HSE06 run on (010) HfN4TiZr2 surface (C2/m), film 7.9 angstroms in thickness finished: mean density of states in a window of roughly ±0.2 eV centred on EF = 0.336 states/eV per atom
HSE06 run on GaHgITe, two-dimensional structure (remark: doubtful) finished: conduction band minimum below the vacuum level = 3.62 eV
HSE06 run on Al3As3In2P2 (C2), neutral P self-interstitial, 30-atom cell, μi = μi(pure element) finished: energy of formation = 2.98 eV
PBEsol run on CdMg2Se5Zn2 (I-4m2) (remark: without LO-TO splitting) finished: highest Γ-point phonon frequency = 330 1/cm
HSE12s+SOC run on PtTe5, (100) surface slab, roughly 10 angstroms thick finished: mean density of states in a window of roughly ±0.2 eV centred on EF = 0.502 states/eV per atom
r2SCAN run on (11-20) CsMoO6Te surface (P312), film 5.4 angstroms in thickness finished: work function Φ = 4.93 eV
PBEsol run on Ga4HgSb4Se (Cm), S substitutional on Sb (site 4 of 4), 1 of 12 replaced finished: calculated gap between the highest occupied and lowest unoccupied levels = 0.000 eV
HSE06 run on NaO4I (C2/c), (001) surface, 11.7 Å film finished: conduction band minimum below the vacuum level = 5.55 eV